Compound & Symmetry & Functional & Result \\
\hline
tetragonal MnAuZn$_2$ & I4/mmm, #139 & r²SCAN & ε$_2$ at 3 eV excluding the intraband (Drude) term 11; ε$_2$ at 5 eV excluding the intraband (Drude) term 6.5 \\
tetragonal ZrTi$_2$Pt$_9$ & P4/mmm, #123 & r²SCAN & formation energy per atom -0.97 eV atom⁻¹ \\
Hf2PdSi2 & P4/mbm & HSE06 & calculated band-gap energy 0.00 eV \\
monoclinic La$_2$I$_5$Cl & Pm, #6 & r²SCAN+rVV10 & formation energy per atom -1.93 eV atom⁻¹ \\